Computed values

Within r²SCAN+rVV10, the reaction Ru(tmm)(CO)3 → Ru(tmm)(CO)2* + CO (Ru(tmm)(CO)3 = tricarbonyl(trimethylenemethane)ruthenium) on Cl-terminated monoclinic HfO2(-111) (2.3 terminal and 6.9 bridging Cl nm⁻²) (simulation cell cross-section 1.31 nm²) (remark: includes the strain of a crowded layer) is found to have a Ru–Cl bond length of the newly formed bond in the product of 2.54 Å.